Calculated properties

r2SCAN+U run on Cs2RbMo3F12 [R-3m] finished: conduction-band effective mass = 1.50 m₀
r²SCAN run on hexagonal SnInHf4B2 [P-6m2] finished: electron occupation of the 5d subshell per hafnium atom = 2.9, occupied Hf 5d band center relative to the Fermi level = -2.01 eV, electron occupation of the 5s subshell per indium atom = 1.2, occupied In 5s band center relative to the Fermi level = -4.95 eV, electron occupation of the 5p subshell per indium atom = 2.2, occupied In 5p band center relative to the Fermi level = -2.03 eV
r2SCAN+rVV10 run on monoclinic La6As2P3S [C2/m] finished: Vzz at the As nucleus = 0.60 ×10²¹ V/m², ηQ(As) = 0.05, As quadrupolar coupling magnitude = 4.52 MHz, position of the highest-frequency peak in the arsenic NQR spectrum = 2.26 MHz, Vzz at the S nucleus = -0.60 ×10²¹ V/m², ηQ(S) = 0.70
r2SCAN+rVV10 run on orthorhombic InSr2GeTe5 [Cmc2_1] finished: ρλ product along the least favorable axis = 372 ×10⁻¹⁶ Ω m²